DFT results

When Lu on Hf's site next to Ti on Hf's site in monoclinic HfO2 (P21/c) (charge 0, spin 1/2, about C1 symmetry, nucleus: Hf with 7 O at 2.04 to 2.23 Å, 2.23 Å from the atom with the most spin) is calculated with DD-PBE0 on HSE06 geometries, the N↑ − N↓ in the atom's Voronoi cell is -0.010 electrons.